Computed values

At the LAK + Boltzmann transport with a constant relaxation time level, CoBe12 (I4/mmm) (r2SCAN structure) (remark: the same calculation in r2SCAN missed its lab check on Hall coefficients for a constant mean free path) shows an initial slope dρ_H/dB of the ordinary Hall resistivity for B ∥ a at 295 K (negative if electron-like) of 7.12 ×10⁻¹⁰ m³/C, a 295 K low-field ordinary Hall coefficient (B along c, electrons negative, holes positive) of -1.01 ×10⁻¹⁰ m³/C and a low-field ordinary Hall constant at 295 K, averaged over field directions (positive if hole-like) of 4.41 ×10⁻¹⁰ m³/C.